Simulation summary

## alpha-aluminum oxide (R-3c), C–Ca complex (C_{Al}–Ca_{Al}), charge -1, spin 1/2, about C1 symmetry, nucleus: O with 3 Al at 1.78 to 1.85 Å, 2.48 Å from the atom with the most spin
HSE06 results
smallest-magnitude principal value of the ¹⁷O hyperfine tensor: -11.0 MHz
¹⁷O principal hyperfine coupling constant (middle by magnitude): -11.1 MHz
¹⁷O A-tensor eigenvalue of largest magnitude: -25.2 MHz
core contribution to the ¹⁷O Fermi contact term: 3.25 MHz

## HfO2 (Pca21), Si on Hf's site next to interstitial O, charge -1, spin 1/2, about C1 symmetry, nucleus: O with 1 Si at 1.77 Å and 2 Hf at 2.15 to 2.34 Å, 2.48 Å from the atom with the most spin
HSE06 results
remark: this charge is never the stable one; the electron may be partly the host's own
smallest-magnitude principal value of the ¹⁷O hyperfine tensor: -5.96 MHz
¹⁷O principal hyperfine coupling constant (middle by magnitude): -5.98 MHz
¹⁷O A-tensor eigenvalue of largest magnitude: -23.6 MHz
core contribution to the ¹⁷O Fermi contact term: 4.68 MHz

## α-quartz germania, Y–Y complex (Y_{Ge}–Y_{Ge}), charge -1, spin 1/2, about C1 symmetry, nucleus: O with 2 Ge at 1.73 to 1.80 Å, 2.53 Å from the atom with the most spin
HSE06 results
remark: this charge is never the stable one
smallest-magnitude principal value of the ¹⁷O hyperfine tensor: 13.0 MHz
¹⁷O principal hyperfine coupling constant (middle by magnitude): -13.3 MHz
¹⁷O A-tensor eigenvalue of largest magnitude: 13.4 MHz
core contribution to the ¹⁷O Fermi contact term: 7.08 MHz

## monoclinic zirconium dioxide (P21/c), Si–H complex (Si_{Zr}–H_{i}), charge 0, spin 1/2, about C1 symmetry, nucleus: O with 1 H at 1.00 Å and 3 Zr at 2.17 to 2.26 Å, 2.92 Å from the atom with the most spin
HSE06 results
remark: this charge is never the stable one
smallest-magnitude principal value of the ¹⁷O hyperfine tensor: -51.5 MHz
¹⁷O principal hyperfine coupling constant (middle by magnitude): -51.7 MHz
¹⁷O A-tensor eigenvalue of largest magnitude: -94.9 MHz
core contribution to the ¹⁷O Fermi contact term: 11.2 MHz

## rutile tin dioxide (P42/mnm), Ga–N complex (Ga_{Sn}–N_{O}), charge -1, spin 1/2, about C2v symmetry, nucleus: O with 2 Sn at 2.03 to 2.04 Å and 1 Ga at 2.04 Å, 2.85 Å from the atom with the most spin, mean of 4 alike
HSE06 results
smallest-magnitude principal value of the ¹⁷O hyperfine tensor: 0.36 MHz
¹⁷O principal hyperfine coupling constant (middle by magnitude): 0.53 MHz
¹⁷O A-tensor eigenvalue of largest magnitude: -5.00 MHz
core contribution to the ¹⁷O Fermi contact term: 1.16 MHz